Calculated properties

Q: What does HSE06 give for BaAl₂Se₂S₂ (Cccm, no. 66)?
A: The computed band gap is 4.3 eV.

Q: What does phonons alone in PBEsol, at 300 K give for CsCl-type PdBe?
A: The mean free path of electrons at 300 K is 12.8 nm.

Task: estimate the r2SCAN+U result for Ca4Cu2O7 (P21/c).
Answer: net moment 0.0 μB per atom

Task: estimate the r²SCAN result for Li3TbP2 (P-3m1).
Answer: density 4.13 g/cm³ and energy above competing phases -4 meV/atom

Q: What does r²SCAN give for Li₂Ni₂Si (R3̄m, no. 166)?
A: The bulk modulus is 74 GPa.

Q: What does r²SCAN give for Pr₃Pt₈Ga₃ (Immm, no. 71) (remark: 4f moments left out)?
A: The net moment is 0.0 μB per atom.

Q: What does HSE06 give for Tl₄V₂O₇ (P3̄m1, no. 164)?
A: The computed least direct gap is 3.47 eV, the density is 6.96 g/cm³ and the energy above competing phases is -5 meV/atom.
Experimentally, Tl4V2O7 (phase not stated) has a density of 8.21 g/cm³ (292 K).

Q: What does r²SCAN give for Co7ZnN2 (Fm-3m)?
A: The bulk modulus is 224 GPa.